Computed values

r2SCAN+D3(BJ) predicts that Rh substituting for S (site 2 of 3) in TiS3 [P21/m] (1 in 24) has an energy of substitution of 1.7 eV. PET-OMat-S (machine-learned potential) predicts that Lu_Sc in intermetallic ScRuGa5 [P4/mmm] (1 in every 4 substituted) has an energy of substitution of 0.0 eV. DFT (PBEsol) predicts that Fe_Ge (site 1 of 2) in YGe2NbO8 [I-4m2] (1 in every 6 substituted) has an energy of substitution of 2.3 eV. r2SCAN+SOC predicts that Cd substituting for Pd (7-fold site) in Sr3PtPd8 [C2/m] (1 in 24) (remark: doubtful: it includes the strain energy of another functional's geometry) has an energy of substitution of -0.3 eV. r2SCAN meta-GGA predicts that Pb substituting for In in Mg2RuIn [P63/mmc] (1 in 8) has an energy of substitution of 0.4 eV. MACE-MPA-0 (machine-learned potential) predicts that Ag_Rh in intermetallic VRh2Ga [I4/mmm] (1 in every 16 substituted) has an energy of substitution of 1.8 eV. r2SCAN+D3(BJ)-ATM predicts that C_O (next to 2 Zr) in Ruddlesden-Popper Ba2ZrO4 [I4/mmm] (1 in every 20 substituted) has an energy of substitution of 9.1 eV. PET-OMat-S (machine-learned potential) predicts that Ir_Al in A15 V3Al (1 in every 8 substituted) has an energy of substitution of -2.0 eV. DFT (PBEsol) predicts that Cu_Au in intermetallic NbAu2 [Cmcm] (1 in every 24 substituted) has an energy of substitution of 0.5 eV. DFT-LDA predicts that Zn_Ni (6-fold site) in titanium nickel germanide Ti4Ni7Ge6 [Im-3m] (1 in every 14 substituted) (remark: doubtful: it includes the strain energy of another functional's geometry) has an energy of substitution of 1.9 eV. PET-MAD-S 1.6 (machine-learned potential) gives Sn_Al in intermetallic Zr2V3Al [R-3m] (1 in every 4 substituted) an energy of substitution of -0.2 eV. MACE-MPA-0 (machine-learned potential) predicts that As substituting for Sn (12-fold site) in Mn3Sn2Se2 [R-3m] (1 in 8) has an energy of substitution of 0.3 eV.